DFT results

Within r²SCAN, Cs<sub>2</sub>NbSbO<sub>6</sub> (space group Fm-3m, cubic) (remark: doubtful: the cell and its end members may not have kept one structure) is found to have a mixing energy relative to CsSbO<sub>3</sub> and CsNbO<sub>3</sub> in the Pm-3m structure of -35.80 meV atom⁻¹.